- clean Mo(110), surface Mo atom (bonded to H and 10 Mo; level with the adsorbate-free surface's top heavy atom; one of 6 alike) beside reacted AsH3 (split into As (on Mo) and 3 × H (on Mo)), θ = 0.89 nm⁻²: r2SCAN+rVV10 (remark: other products may be lower) internuclear distance of the molybdenum-hydrogen bond 1.91 Å, smallest bonded Mo–Mo distance 2.64 Å, Mo-Mo bond length (max) 3.15 Å